{"formula": "LiInSe", "sg": "R-3m", "xc": "r2SCAN+rVV10", "V/N [A^3/atom]": 23}
{"formula": "Hf6Ge7Se7", "sg": "I4/mmm", "xc": "r2SCAN+rVV10, for its lowest face", "γs [J m⁻²]": 0.37, "work function Φ [eV]": 4.53}
{"formula": "Cs5Sc4O8", "sg": "Cmmm", "xc": "r2SCAN+rVV10", "theoretical density [g/cm³]": 3.67, "E_hull (compound itself excluded from the hull) [meV atom⁻¹]": 55, "cohesive energy [eV/atom]": 5.30, "electronic DOS g(EF) [per eV per atom]": 0.08}
{"formula": "NiTiTe3", "sg": "P63mc", "xc": "HSE06", "theoretical energy band gap [eV]": 0.0}
{"formula": "corundum-type V2O3", "sg": "R-3c", "case": "(01-12) surface", "xc": "RPBE", "ΔE_H (RPBE) [eV]": 0.37}
{"formula": "anatase HfO2", "sg": "I41/amd", "xc": "r2SCAN", "theoretical density [g/cm³]": 8.32, "cohesive energy [eV/atom]": 7.78, "experiment": "HfO2 (monoclinic, P21/c): cohesive energy = 7.81 eV per atom (atomization enthalpy at 298 K, thermochemical cycle); HfO2 (tetragonal, P42/nmc): density = 10010 kg/m³, or 10.01 g/cm³"}
{"formula": "CsGaTe2", "sg": "I4/mcm", "xc": "HSE06", "theoretical min. direct gap [eV]": 2.19}
{"formula": "half-Heusler ZrIrAs", "case": "(110) surface plane", "xc": "r2SCAN", "workfunction [eV]": 3.8}
{"formula": "double perovskite La2MgGeO6", "xc": "r2SCAN", "theoretical density [g/cm³]": 6.66, "E_hull (compound itself excluded from the hull) [meV atom⁻¹]": -26, "cohesive energy [eV/atom]": 6.15}
{"formula": "Co3Ga2Ge", "sg": "Pmma", "case": "(001) surface plane, slab: large", "xc": "RPBE", "COOH adsorption energy (RPBE) [eV]": -0.22, "HCOO adsorption energy (RPBE) [eV]": -0.76, "RPBE adsorption energy difference (COOH minus HCOO) [eV]": 0.54}
{"formula": "TlHf9TaO21", "sg": "P-1", "xc": "r2SCAN", "heat of formation [eV/atom]": -3.6}
{"formula": "GaAl2P3", "sg": "Cc", "case": "(13-3) surface plane", "xc": "r2SCAN", "γ_surf [J m⁻²]": 1.0}
{"formula": "BaPd2Si2", "sg": "P4/mmm", "case": "(111) surface plane", "xc": "r2SCAN", "γ_surf [J m⁻²]": 0.8}
{"formula": "Zn2Sc2O5", "sg": "R3m", "xc": "HSE06", "theoretical energy band gap [eV]": 4.3}
{"formula": "Sr20Ge11", "sg": "Amm2", "case": "(110) surface plane", "xc": "r2SCAN", "workfunction [eV]": 2.3}
{"formula": "Tl4AlBr3Cl4", "sg": "P63", "xc": "r2SCAN+rVV10", "V/N [A^3/atom]": 32}